Calculated properties

r2SCAN meta-GGA gives interstitial K in ZrSiO4 in I41/amd a Bader charge of the K atom in charge state +1 of 0.71 e and a Bader charge of the K atom in charge state 0 of 0.63 e.
RPBE//rev-vdW-DF2 predicts that the reaction N2* → 2 N* on Cu(111) (remark: not checked against measurements) has an energy of reaction with all species adsorbed separately of 3.40 eV.
dielectric-dependent range-separated hybrid r²SCAN gives Cu_Se point defect in suspended monolayer 2H-WSe2 a lowest-energy charge state for a mid-gap Fermi level of 0.00 e, a most positive stable charge state of 1 e and a most negative stable charge state of -1 e.
B2GP-PLYP-D3(BJ)//ωB97X-D3(BJ) gives gas-phase NH3⁺ formation via e⁻ + HfF4(NH3) → HfF4 + NH3⁺ + 2e⁻ (remark: not checked against measurements) a thermochemical reaction threshold ΔE(0 K) of 11.11 eV.
LAK on r²SCAN geometries gives a Zn atom (bonded to 4 O; 1.94 Å from the defect) at an O vacancy (charge +2; the missing O was bonded to 2 In and 2 Zn; nearest metals Zn at 1.6 Å, Zn at 1.9 Å, In at 2.5 Å, In at 2.6 Å and Ga at 3.0 Å) in amorphous InGaZnO4 (cooled at 270 K/ps) (remark: such values missed their lab check; a learned potential made the glass; includes a lasting rearrangement of the glass) a ⁶⁷Zn quadrupole coupling C_Q (eQV_zz/h) of 21.1 MHz.
r²SCAN+rVV10 gives the reaction O-[C3H9Si]* + MoCl5 → O-MoCl4* + [C3H9Si]Cl at a full inhibitor layer of (dimethylamino)trimethylsilane (bound by SiMe3(NMe2) + H* → SiC3H9* + C2H7N; 3.9 per nm²) on non-crystalline Ta2O5 with 4.7 surface OH groups per square nanometer (slab cell with a surface area of 1.27 nm²) (remark: not checked against measurements; a higher saddle may lie on the way; an unconfirmed saddle; one patch of a glass that a learned potential made; other bonds change too; the slab has a lower form) an ETS relative to the separated reactants of 2.27 eV and an energy barrier with respect to the adsorbed state of 2.79 eV.
r²SCAN+rVV10 gives a short-circuited Mo(001)/Hf0.5Zr0.5O2(001)/Mo(001) capacitor with the film in the ferroelectric Pca2_1 phase (8 cation planes thick, ordered alloy, bcc Mo strained to fit the film, abrupt single-domain model, polarization counted from cubic fluorite, planes counted from the interface that the polarization points away from) (remark: not checked against measurements; the electrode is strained by up to 5.6%) a layer-resolved out-of-plane cation–anion polar shift (cation layer 2) of 0.31 Å, a layer-resolved out-of-plane cation–anion polar shift (cation layer 3) of 0.31 Å, a layer-resolved out-of-plane cation–anion polar shift (cation layer 4) of 0.31 Å, a layer-resolved out-of-plane cation–anion polar shift (cation layer 5) of 0.31 Å, a layer-resolved out-of-plane cation–anion polar shift (cation layer 6) of 0.32 Å and a layer-resolved out-of-plane cation–anion polar shift (cation layer 7) of 0.33 Å.
r2SCAN meta-GGA gives an H atom (neighbours Ga at 1.68 Å (which has 4 O), Zn at 1.82 Å (4 O); nearest O at 2.50 and 2.60 Å) at an O vacancy holding one H (charge 0; as H on metal; the missing O was bonded to 2 Ga and 1 Zn; nearest metals Ga at 1.9 Å, Ga at 2.0 Å, Zn at 2.3 Å, Ga at 3.2 Å and Ga at 3.3 Å) in a-GaZnO (Ga:Zn = 5:1) (remark: a learned potential made the glass; it may ionize in a larger cell; this form is never the stable one in HSE06) a s contribution to the local spin moment in the PAW sphere of 0.019 electrons.
harmonic transition-state theory on rev-vdW-DF2 predicts that the reaction OSiO* → SiO* + O* on Si-terminated tetragonal WSi2(112) (remark: this method missed its lab check on barriers; the surface itself rearranges) has a log10 of the forward rate coefficient in s⁻¹ at 200 °C of 4.7, a log10 of the forward rate coefficient in s⁻¹ at 300 °C of 6.1, a log10 of the forward rate coefficient in s⁻¹ at 400 °C of 7.2 and a log10 kb (s⁻¹ per site, unit coverages) at 300 °C of 11.3.
LAK on r²SCAN geometries predicts that an O atom (bonded to 2 In and 1 Ga at 1.82 to 2.19 Å) in amorphous In-Ga oxide (In:Ga = 3:1) (defect-free, quenched sample 3) (remark: such values missed their lab check; a learned potential made the glass) has a ¹⁷O quadrupolar coupling constant C_Q of 4.64 MHz.
RPBE ΔSCF on r²SCAN+rVV10 geometries predicts that a Cl atom (bonded to Mo, and to Rh of the surface) of intact adsorbed MoO2Cl2 on clean Rh(111) (at a coverage of 1.01/nm²) (remark: not checked against measurements; at best metastable, as a reacted form is lower) has a Cl 2p3/2 binding energy plus the adsorbate-free surface's work function minus the 2p3/2 binding energy of Cl bonded to Mo in gaseous MoO2Cl2 of -2.85 eV.
rev-vdW-DF2 predicts that gaseous Zn4(C6H10NO2)4(Me)4 (C6H10NO2 has SMILES O=C([O-])N1CCCCC1) (from the crystal with space group P42/n, 2 formula units per primitive cell) has a dipole moment μ of 2.20 D, an average length of the Zn–O bonds of 2.073 Å and an average length of the Zn–C bonds of 1.956 Å.
detailed balance with unit sticking on rev-vdW-DF2 gives NH3 on the Ni/Si-terminated (111) surface of NiSi (remark: this method missed its lab check on binding energies) a log10 of the rate constant for desorption in s⁻¹ at 200 °C of 4.2, a log10 of the rate constant for desorption in s⁻¹ at 300 °C of 6.1 and a log10 of the rate constant for desorption in s⁻¹ at 400 °C of 7.5.
HSE06 hybrid DFT gives a regular Si-O bond near the interface of HfO2/SiO2 on Si(001) (1.7 Å into the amorphous SiO2 from interface 1, the upper (001) face of Si against SiO2, total charge 0, reaction: among the atoms of Si-O + H2O, a step that breaks Hf-O and O-H and forms O-H and Si-O) (remark: one path at one site in one model; an end point may not be fully relaxed; not checked against measurements) an energy change from the isolated neutral site and gaseous H2O to the initial state of -1.46 eV and a FS energy referenced to the separated reactants, neutral site and gas-phase H2O of 0.95 eV.
PBE0-D3(BJ)//ωB97X-D3(BJ) gives O⁺ fragment ion production via e⁻ + SiOF → SiF + O⁺ + 2e⁻ in the gas phase (remark: not checked against measurements) a thermochemical reaction threshold ΔE(0 K) of 19.38 eV.
PBE0-D3(BJ)//ωB97X-D3(BJ) gives the gas-phase dissociation ScCl2I → ScClI + Cl (remark: not checked against measurements) a 0 K bond dissociation energy of 5.10 eV.
PBEsol ΔSCF on r²SCAN+rVV10 geometries gives a C atom (in C5HF6O2; bonded to 3 F and C; one of 2 alike) of reacted hexafluoroacetylacetone (enol) (split into C5HF6O2 (on Hf) and H (on O)) on hydroxylated monoclinic HfO2(-111), with 2.3 terminal OH and 2.3 bridging OH per nm² (coverage 0.76 per nm²) (remark: its lab check passed, but had no case like this; other products may be lower) an EB(C 1s) (adsorbate-free surface E_vac = 0, calibrated to one experimental line) of 297.30 eV.
RPBE + transition-state theory with a kT/h prefactor predicts that a Si dangling bond (backed by three Si, a centre of the Pb family) near the interface of SiO2/Si(110) (0.7 Å into the Si from interface 2, total charge 0, reaction: Si• + H2 → Si-H + H) (remark: one path at one site in one model; the released atom ends up bonded, not free; the same calculation in HSE06 missed its lab check) has a log10 of the forward rate constant (s⁻¹) from the ZPE-corrected barrier at 125 °C of 3.4, a log10 of the forward rate constant (s⁻¹) from the ZPE-corrected barrier at 400 °C of 7.5, a zero-point-corrected log10 of the reverse reaction rate in s⁻¹ at 125 °C of 6.0 and a zero-point-corrected log10 of the reverse reaction rate in s⁻¹ at 400 °C of 9.1.
harmonic transition-state theory on r²SCAN+rVV10//rev-vdW-DF2 gives the reaction SiF2I* → SiF2* + I* on Si-terminated TaSi2(10-12) (remark: the same calculation in rev-vdW-DF2 missed its lab check on barriers; the surface itself rearranges) a log10 kb (s⁻¹ per site, unit coverages) at 300 °C of 8.5.
RPBE gives migration of the Ru_Co–Vac_Co pair in hcp Co (path: the lowest for long-range travel) (remark: a rival form or path lies close; this method missed its lab check) an activation volume for migration (positive when the barrier increases with pressure) of 1.9 Å^3, a ∂Em/∂ε_biax in the (001) plane, tensile strain positive of -26 meV/%, a lower limit over orientations of the slope of hopping barrier versus tensile strain, uniaxial loading along [100] of -38 meV/% and a maximum strain derivative of the migration barrier over orientations, uniaxial stress along [100] (tensile strain positive) of 50 meV/%.
PBE0-D3(BJ)//ωB97X-D3(BJ) predicts that the gas-phase dissociative ionization e⁻ + MoCp(OMe) → MoCp + OCH3⁺ (rearranged) + 2 e⁻ (remark: not checked against measurements) has a thermochemical reaction threshold ΔE(0 K) of 12.10 eV.
ωB97M-V//ωB97X-D3(BJ) predicts that the gas-phase ion-pair formation e⁻ + SiHMe(OEt) → SiHMe⁻ + OEt⁺ (rearranged) + e⁻ (remark: not checked against measurements) has a thermochemical reaction threshold ΔE(0 K) of 9.26 eV.
DFT (PBEsol) predicts that rs-GaN with 4.17 cation% In (stress-free, Ga46In2N48 SQS supercell, one configuration) (remark: not checked against measurements) has a unit-cell parameter a of 4.241 Å.
r2SCAN meta-GGA predicts that tungsten at the coincidence-lattice interface between Ru(0001) and the Ta-terminated (0001) face of WC-type TaN (solute on the most compressed Ru site, one per 1.01 nm², 16:13 cell match, 13.9° rotation, TaN strain 2.2% and 2.2%) (remark: not checked against measurements; an idealized interface, with no sites tried inside the TaN) has an E_seg vs. substitutional solute in bulk Ru (E_seg < 0: segregation favored) of 0.14 eV.